Simulation summary

compound & symmetry & system & method & remark & result \\
\hline
ScGe & Cmcm & (010) surface & r²SCAN & on (010), next to Sc & dissociative adsorption barrier of gas-phase CH$_{4}$ (r2SCAN) 1.152 eV; activation barrier E$_{a}$ for CH$_{4}$(ads) dissociation calculated with the r2SCAN functional 1.32 eV; r2SCAN TS energy for CH$_{4}$ dissociation relative to the gas-phase molecule and clean surface 1.15 eV; r2SCAN energy of CH$_{4}$ fragments coadsorbed on neighboring sites 0.67 eV \\
CaCu2In & P63/mmc & (0001) surface & r²SCAN & on the Ca side of (0001), C next to Ca, H to Ca and Cu & dissociative adsorption barrier of gas-phase CH$_{4}$ (r2SCAN) 1.098 eV; r2SCAN TS energy for CH$_{4}$ dissociation relative to the gas-phase molecule and clean surface 1.10 eV; r2SCAN energy of CH$_{4}$ fragments coadsorbed on neighboring sites -0.37 eV \\
SiTe (0001) surface & #160 & - & r²SCAN & on the Si side of (0001), next to Si & dissociative adsorption barrier of gas-phase CH$_{4}$ (r2SCAN) 2.076 eV; r2SCAN TS energy for CH$_{4}$ dissociation relative to the gas-phase molecule and clean surface 2.08 eV; r2SCAN energy of CH$_{4}$ fragments coadsorbed on neighboring sites 0.47 eV \\
In$_{3}$Au$_{2}$Sc$_{3}$ (11$\bar{2}$1) surface & #189 & - & r²SCAN & on the ScAu side of (11−21), C next to Sc, H to Au and Sc & dissociative adsorption barrier of gas-phase CH$_{4}$ (r2SCAN) 0.867 eV; activation barrier E$_{a}$ for CH$_{4}$(ads) dissociation calculated with the r2SCAN functional 1.08 eV; r2SCAN TS energy for CH$_{4}$ dissociation relative to the gas-phase molecule and clean surface 0.87 eV; r2SCAN energy of CH$_{4}$ fragments coadsorbed on neighboring sites -0.11 eV \\
hcp Y (0001) surface & #194 & - & r²SCAN & on (0001) & dissociative adsorption barrier of gas-phase CH$_{4}$ (r2SCAN) 0.712 eV; r2SCAN TS energy for CH$_{4}$ dissociation relative to the gas-phase molecule and clean surface 0.71 eV; r2SCAN energy of CH$_{4}$ fragments coadsorbed on neighboring sites -1.29 eV \\
HgAg$_{2}$SiTe$_{4}$ (102) surface & #121 & - & r²SCAN & on (102), C next to Si, H to Si and Te & dissociative adsorption barrier of gas-phase CH$_{4}$ (r2SCAN) 1.516 eV; activation barrier E$_{a}$ for CH$_{4}$(ads) dissociation calculated with the r2SCAN functional 1.60 eV; r2SCAN TS energy for CH$_{4}$ dissociation relative to the gas-phase molecule and clean surface 1.52 eV \\
SnNi$_{6}$Y$_{12}$ (110) surface & #204 & - & r²SCAN & on (110), C next to Y, H to Ni and Y & dissociative adsorption barrier of gas-phase CH$_{4}$ (r2SCAN) 0.59 eV; activation barrier E$_{a}$ for CH$_{4}$(ads) dissociation calculated with the r2SCAN functional 0.79 eV; r2SCAN TS energy for CH$_{4}$ dissociation relative to the gas-phase molecule and clean surface 0.59 eV; r2SCAN energy of CH$_{4}$ fragments coadsorbed on neighboring sites -1.25 eV \\
ordered ZnTe$_{0.75}$Se$_{0.25}$ (102) surface & #121 & - & r²SCAN & on (102), C next to Zn, H to Te and Zn & dissociative adsorption barrier of gas-phase CH$_{4}$ (r2SCAN) 1.981 eV; activation barrier E$_{a}$ for CH$_{4}$(ads) dissociation calculated with the r2SCAN functional 2.07 eV; r2SCAN TS energy for CH$_{4}$ dissociation relative to the gas-phase molecule and clean surface 1.98 eV \\